Computed values

## tetragonal LaYSbO2 (space group I4mm)
DFT-PBEsol results
incompressibility: 73 GPa